Relaxed structures from a DFT study of Ru at the coincidence interface of Cu(111) with Ta-terminated rock-salt TaN(111)

They can include metastable forms and reference structures, such as a clean host or a free molecule. Learned potentials proposed many of the starting structures, and made any amorphous part.

A slab (Cu91N27RuTa36), relaxed in r2SCAN with the first 31 atoms held:
155
Lattice="8.849 2.1896 0 -6.3207 6.5687 0 0 0 35.55" pbc="T T F"
N 3.069 7.155 13.028
N 7.215 2.768 13.059
N 2.068 4.055 13.083
N 5.17 4.877 13.058
N -0.067 6.263 13.091
N 1.239 1.227 13.166
N 4.241 1.917 13.184
N -0.879 3.367 13.219
N -2.952 5.534 13.167
Ta 1.726 5.855 14.301
Ta -3.363 7.284 14.332
Ta 0.859 2.966 14.448
Ta 3.802 3.659 14.387
Ta -1.238 5.134 14.439
Ta 4.595 6.515 14.43
Ta -0.328 8.025 14.405
Ta 2.549 8.716 14.428
Ta 6.714 4.328 14.551
Cu 2.815 2.217 16.544
Cu 1.881 4.418 16.527
Cu 0.386 6.465 16.525
Cu 2.893 6.743 16.546
Cu 5.226 2.514 16.648
Cu 4.375 4.782 16.629
Cu -4.516 6.466 16.57
Cu -1.986 6.762 16.557
Cu 0.352 1.827 16.685
Cu 7.64 2.165 16.657
Cu -0.539 4.129 16.67
Cu -2.955 4.54 16.66
Cu -2.065 2.259 17.023
Ru 0.173 6.363 4.798
Ta 0.218 0.178 6.523
Ta 6.007 1.54 6.473
Ta -1.983 2.334 6.536
Ta -4.065 4.554 6.539
Ta -1.112 5.263 6.549
Ta 3.069 0.908 6.578
Ta 1.013 3.049 6.609
Ta 3.898 3.761 6.63
Ta 1.901 6.064 6.627
N -0.302 1.822 7.845
N 5.65 3.307 7.778
N 1.406 7.846 7.762
N -2.433 3.968 7.869
N 3.693 5.516 7.874
N -4.481 6.233 7.854
N -1.589 6.926 7.938
N 2.623 2.481 7.974
N 0.311 4.536 7.99
Ta 2.213 4.351 8.96
Ta 0.255 6.441 8.976
Ta 4.45 2.168 9.238
Ta 7.263 2.809 9.23
Ta 5.25 4.907 9.247
Ta 3.037 7.183 9.188
Ta 1.231 1.194 9.266
Ta -0.885 3.362 9.29
Ta -2.948 5.576 9.251
N 3.1 0.865 10.243
N 1.025 3.065 10.315
N -1.1 5.279 10.308
N 3.715 3.795 10.463
N 1.742 5.872 10.526
N -0.276 7.952 10.491
N 4.618 6.535 10.62
N 2.506 8.729 10.678
N 6.736 4.333 10.781
Ta 5.383 3.089 11.749
Ta -4.463 6.218 11.717
Ta -0.274 1.839 11.768
Ta 2.561 2.373 11.752
Ta -2.364 4.011 11.763
Ta 0.355 4.55 11.759
Ta -1.74 6.809 11.756
Ta 3.383 5.31 11.915
Ta 1.24 7.537 11.946
Cu 1.718 5.876 18.647
Cu 1.741 1.471 18.729
Cu 4.214 1.507 18.72
Cu 3.031 3.707 18.652
Cu -0.813 5.836 18.662
Cu -3.314 5.913 18.728
Cu 4.268 5.976 18.724
Cu 0.358 8.034 18.739
Cu 2.941 8.101 18.664
Cu 0.535 3.621 18.751
Cu -0.81 1.453 18.879
Cu -2.034 3.729 18.88
Cu 5.47 3.711 18.862
Cu 2.982 5.148 20.748
Cu 0.477 0.758 20.833
Cu 2.985 0.769 20.818
Cu 4.227 2.947 20.827
Cu 1.742 2.951 20.802
Cu 0.456 5.148 20.759
Cu -4.606 5.166 20.79
Cu -2.074 5.175 20.839
Cu -0.826 7.323 20.797
Cu 1.717 7.335 20.755
Cu 6.764 2.94 20.858
Cu -0.789 2.959 20.861
Cu 5.5 5.164 20.854
Cu 1.715 4.416 22.845
Cu 0.455 6.603 22.846
Cu 2.98 6.598 22.84
Cu -2.076 2.222 22.899
Cu 0.46 2.22 22.889
Cu 2.976 2.22 22.89
Cu 5.501 2.218 22.886
Cu 8.044 2.213 22.875
Cu -3.342 4.42 22.886
Cu -0.808 4.422 22.881
Cu 4.234 4.412 22.874
Cu -4.598 6.597 22.887
Cu -2.076 6.609 22.892
Cu -0.813 1.489 24.946
Cu -2.077 3.687 24.946
Cu 0.452 3.685 24.934
Cu 2.972 3.686 24.936
Cu 5.501 3.684 24.945
Cu -0.81 5.878 24.937
Cu 1.714 5.874 24.918
Cu 4.24 5.874 24.932
Cu 0.45 8.062 24.934
Cu 2.98 8.056 24.935
Cu 1.714 1.49 24.951
Cu 4.24 1.497 24.953
Cu -3.34 5.874 24.952
Cu 0.448 0.753 27
Cu 2.976 0.757 27.008
Cu -0.815 2.946 26.996
Cu 1.709 2.947 26.998
Cu 4.235 2.949 27.001
Cu 6.766 2.947 26.996
Cu -4.609 5.135 26.999
Cu -2.077 5.139 27.001
Cu 0.45 5.138 26.99
Cu 2.973 5.138 26.99
Cu 5.502 5.139 26.997
Cu -0.815 7.328 26.999
Cu 1.711 7.325 26.99
Cu -2.082 2.216 29.037
Cu 0.446 2.213 29.039
Cu 2.974 2.215 29.044
Cu 5.503 2.217 29.039
Cu 8.031 2.214 29.037
Cu -3.344 4.405 29.04
Cu -0.815 4.404 29.038
Cu 1.711 4.405 29.036
Cu 4.238 4.406 29.038
Cu -4.61 6.593 29.044
Cu -2.079 6.595 29.044
Cu 0.449 6.593 29.036
Cu 2.975 6.593 29.036
